PdNiSn2 (P4/mmm)
functional: r²SCAN
ρ: 9.702 g/cm^3
avg. NN distance r_NN: 2.789 Å
unit-cell edge length a: 3.189 Å
c-axis lattice parameter: 6.773 Å
average Sn-site bond length (13 nearest neighbors): 2.962 Å